DFT results

At the LC-ωPBE-D3(BJ)/SMD//B3LYP-D4 with no outer waters and a literature proton hydration energy level, the aqueous equilibrium [Ru(C3H4N2)(H2O)5]²⁺ ⇌ [Ru(C3H4N2)(OH)(H2O)4]⁺ + H⁺ (ligand, in any protonation state: imidazole) (remark: the same calculation in ωB97M-V/SMD missed its lab check; the method's mean absolute error on like measurements is 4.1 log units) shows a pKa at 25 °C of 12.1.